Task: estimate the DFT (PBEsol) result for a (001) slab of rock-salt indium(III) nitride (11.6 Å thick layer).
Answer: surface energy 0.93 J/m2

Q: What does DFT-LDA give for a (100) slab of tetragonal LaCu$_{2}$Sn$_{2}$ (space group #129) (4.5 Å thick layer) (remark: doubtful: it includes the strain energy of another functional's geometry)?
A: The surface energy is 1.11 J/m2.

Task: estimate the r2SCAN+rVV10 result for a (111) slab of Cu3Au-type Pt$_{3}$Zn (6.7 Å thick layer) (remark: doubtful: it includes the strain energy of another functional's geometry).
Answer: surface energy 1.90 J/m2

Q: What does DFT (PBE) give for a (0001) slab of trigonal Ir$_{2}$Ni (space group #164) (12.8 Å thick layer)?
A: The surface energy is 1.99 J/m2.

Task: estimate the r2SCAN meta-GGA result for a (100) slab of monoclinic PtCu$_{3}$ (space group #10) (12.6 Å thick layer) (remark: doubtful: it includes the strain energy of another functional's geometry).
Answer: surface energy 2.03 J/m2

Q: What does DFT (PBE) give for a (10-10) slab of hexagonal Li$_{5}$Mg (space group #189) (4.6 Å thick layer) (remark: doubtful: it includes the strain energy of another functional's geometry)?
A: The surface energy is 0.50 J/m2.

Task: estimate the DFT (PBEsol) result for a (001) slab of orthorhombic Ta$_{2}$NbSi$_{6}$ (space group #21) (13.1 Å thick layer).
Answer: surface energy 2.65 J/m2

Q: What does DFT (PBEsol) give for a (110) slab of tetragonal YScInN$_{3}$ (space group #107) (4.7 Å thick layer)?
A: The surface energy is 0.99 J/m2.

Q: What does DFT (PBEsol) give for a (100) slab of orthorhombic PtNiGeSi (space group #31) (7.0 Å thick layer)?
A: The surface energy is 1.65 J/m2.

Task: estimate the optB86b-vdW result for a (11-20) slab of rhombohedral CaGeSi (space group #160) (11.8 Å thick layer) (remark: doubtful: it includes the strain energy of another functional's geometry).
Answer: surface energy 1.07 J/m2

Task: estimate the DFT (PBE) result for a (001) slab of orthorhombic Fe$_{2}$Ni$_{3}$ (space group #71) (6.3 Å thick layer).
Answer: surface energy 2.32 J/m2

Q: What does DFT-LDA give for a (010) slab of monoclinic AlGa$_{5}$As$_{6}$ (space group #8) (12.2 Å thick layer) (remark: doubtful: it includes the strain energy of another functional's geometry)?
A: The surface energy is 0.78 J/m2.

Q: What does DFT (PBE) give for the (11-20) surface of GeSi3C3Sn (space group P3m1) (8.4 Å film)?
A: The surface energy is 0.77 J/m2.

Task: estimate the DFT (PBEsol) result for a (111) slab of cubic NaPb$_{3}$ (space group #221) (8.4 Å thick layer).
Answer: surface energy 0.39 J/m2

Task: estimate the r2SCAN meta-GGA result for a (10-11) slab of hexagonal TiCo$_{6}$Ge$_{6}$ (space group #191) (3.8 Å thick layer) (remark: doubtful: it includes the strain energy of another functional's geometry).
Answer: surface energy 1.57 J/m2

Q: What does revPBE+D3(BJ) give for the (11-20) surface of Ga2NAs (space group R3m) (7.3 Å film) (remark: doubtful: it includes the strain energy of another functional's geometry)?
A: The surface energy is 0.62 J/m2.

Task: estimate the DFT (PBEsol) result for the (100) surface of rutile TiO2 (space group P42/mnm) (11.5 Å film).
Answer: surface energy 0.84 J/m2
Measurements on TiO2 (rutile, P42/mnm) find a mean surface energy of 2.2 J/m² (calorimetry).

Q: What does PET-OMAD-S (machine-learned potential) give for a (11-20) slab of wurtzite indium(III) phosphide (space group #186) (8.4 Å thick layer)?
A: The surface energy is 0.63 J/m2.
Measurements on InP (F-43m) find a surface energy of 0.86 J/m² ((110) face, fracture surface energy).

Task: estimate the SCAN result for a (0001) slab of t-tellurium (6.0 Å thick layer) (remark: doubtful: it includes the strain energy of another functional's geometry).
Answer: surface energy 0.25 J/m2

Task: estimate the PET-OMat-S (machine-learned potential) result for a (001) slab of MnP-type nickel monosilicide (space group #62) (13.8 Å thick layer).
Answer: surface energy 1.81 J/m2

Q: What does DFT (PBE) give for a (100) slab of tetragonal diplatinum silicide (5.9 Å thick layer) (remark: doubtful: it includes the strain energy of another functional's geometry)?
A: The surface energy is 1.52 J/m2.

Q: What does DFT-LDA give for the (101) surface of Bi2O2Se (space group I4/mmm) (3.7 Å film)?
A: The surface energy is 0.68 J/m2.

Task: estimate the PBE+D3 result for a (110) slab of NaCl-type barium monoselenide (4.7 Å thick layer) (remark: doubtful: it includes the strain energy of another functional's geometry).
Answer: surface energy 0.58 J/m2

Task: estimate the PW91 result for a (110) slab of tetragonal TaAs (tantalum monoarsenide) (space group #109) (3.6 Å thick layer) (remark: doubtful: it includes the strain energy of another functional's geometry).
Answer: surface energy 1.68 J/m2